Simulation summary

Within r²SCAN, monoclinic GaNi2As (space group No. 14) is found to have an unscreened Drude plasma energy of 3.93 eV, an unscreened plasma energy (minimum over polarisation directions) of 3.58 eV, a lowest volume plasmon energy Ep of 18.44 eV, a plasmonic FOM (−Re ε/Im ε) at 633 nm of 0.02, a solar energy absorption of an opaque layer of 43 % and a visible light transmittance of a 10 nm film of 24 %.

Within r²SCAN, monoclinic SnSc6P2S3 (space group No. 12) is found to have a 400–700 nm absorption cross section per volume of a sphere in water in the small-particle limit of 19 μm²/μm³ and a 700–1350 nm absorption cross section per volume of a sphere in water in the small-particle limit of 11 μm²/μm³.